DFT results

Compound  Space group  System  Theory  Result
GeSi7  Pmm2  -  PBEsol  volume 20.3 Å³ per atom
magnesium cadmium zinc oxide (MgCdZnO3)  P3m1  -  r2SCAN  mean lattice thermal conductivity at 300 K 17.05 W/(m K); lattice thermal conductivity across the c axis at 300 K 21.35 W/(m K); lattice thermal conductivity along the c axis at 300 K 8.457 W/(m K); mean lattice thermal conductivity at 300 K with a single isotope of each element 18.16 W/(m K)
Al3B2Ga2P7  R3m  lattice parameters set to B2Ga2Al3As7 values  r2SCAN+D3(BJ)  calculated band gap 0.96 eV
Au-Mg-Cu compound AuMgCu2  P4/mmm  -  OFR2  density of states within about 0.2 eV of the Fermi level 0.309 states/eV per atom; mean Fermi velocity 9.717 10⁵ m/s